HgBi2 (P-3m1), (10-11) surface, 9.4 Å film
functional: HSE06
remark: doubtful: it includes the strain energy of another functional's geometry
surface energy γ: 0.3 J m⁻²

U2Co3Si (P63/mmc), (10-10) surface, 13.1 Å film
functional: CHGNet 0.3.0 (machine-learned potential)
surface energy γ: 1.3 J m⁻²

V4SnC2Se(11-20) surface (P-6m2, no. 187), 6.2 Å thick film
functional: rev-vdW-DF2
remark: doubtful: it includes the strain energy of another functional's geometry
surface energy γ: 2.1 J m⁻²

Hf2Zn(100) surface (I4/mmm, no. 139), 11.2 Å thick film
functional: r2SCAN+SOC
remark: doubtful: it includes the strain energy of another functional's geometry
surface energy γ: 2.1 J m⁻²

InGa3(100) surface (I4/mmm, no. 139), 4.1 Å thick film
functional: HISS
remark: doubtful: it includes the strain energy of another functional's geometry
surface energy γ: 0.6 J m⁻²

ReFeP(010) surface (Pnma, no. 62), 3.7 Å thick film
functional: LDA
remark: doubtful: it includes the strain energy of another functional's geometry
surface energy γ: 3.2 J m⁻²

SrAg5In(100) surface (I-4m2, no. 119), 10.8 Å thick film
functional: HSE06
remark: doubtful: it includes the strain energy of another functional's geometry
surface energy γ: 0.7 J m⁻²

MgRuNiGa(110) surface (F-43m, no. 216), 8.4 Å thick film
functional: HISS
remark: doubtful: it includes the strain energy of another functional's geometry
surface energy γ: 1.9 J m⁻²

Hf2AsP (P63/mmc), (11-20) surface, 3.7 Å film
functional: LDA
remark: doubtful: it includes the strain energy of another functional's geometry
surface energy γ: 1.6 J m⁻²

BaZnTiSe4(100) surface (P4/nbm, no. 125), 8.1 Å thick film
functional: HSE06
surface energy γ: 0.2 J m⁻²

SrIn2SnO6(11-20) surface (R-3, no. 148), 8.3 Å thick film
functional: r2SCAN+rVV10
surface energy γ: 1.3 J m⁻²

Ag3BrI2(010) surface (Imm2, no. 44), 6.7 Å thick film
functional: PET-MAD-S 1.6 (machine-learned potential)
surface energy γ: 0.1 J m⁻²

Ba2Zn2O2SeTe(11-20) surface (P3m1, no. 156), 6.3 Å thick film
functional: SevenNet-l3i5 (machine-learned potential)
surface energy γ: 0.4 J m⁻²

Ti2TaMn(110) surface (P4/mmm, no. 123), 4.2 Å thick film
functional: TM
remark: doubtful: it includes the strain energy of another functional's geometry
surface energy γ: 2.5 J m⁻²

Ti2Pt (I4/mmm), (100) surface, 6.3 Å film
functional: r2SCAN+SOC
surface energy γ: 2.3 J m⁻²

Pb3CdSeTe3(010) surface (Cm, no. 8), 6.6 Å thick film
functional: HSE06
surface energy γ: 0.4 J m⁻²

TlSe-type KInS2(101) surface, 12.6 Å thick film
functional: HSE06
surface energy γ: 0.5 J m⁻²

TaV4Ga3(010) surface (Immm, no. 71), 10.3 Å thick film
functional: HSE06
remark: doubtful: it includes the strain energy of another functional's geometry
surface energy γ: 2.7 J m⁻²

TaW4Mo4 (I4/mmm), (100) surface, 14.2 Å film
functional: HSE06
remark: doubtful: it includes the strain energy of another functional's geometry
surface energy γ: 4.1 J m⁻²

VW2GeSi5 (I4mm), (110) surface, 6.8 Å film
functional: r2SCAN
surface energy γ: 2.2 J m⁻²

Yb5Si3(10-11) surface (P6_3/mcm, no. 193), 7.1 Å thick film
functional: HISS
remark: doubtful: it includes the strain energy of another functional's geometry
surface energy γ: 0.8 J m⁻²

Ta4NbW(110) surface (P4/mmm, no. 123), 4.6 Å thick film
functional: LDA
remark: doubtful: it includes the strain energy of another functional's geometry
surface energy γ: 2.8 J m⁻²

CdHg2S2Se (Cmc21), (010) surface, 10.9 Å film
functional: r2SCAN
surface energy γ: 0.2 J m⁻²

Ta4NbMo5(110) surface (P4/mmm, no. 123), 9.0 Å thick film
functional: HSEsol
remark: doubtful: it includes the strain energy of another functional's geometry
surface energy γ: 3.1 J m⁻²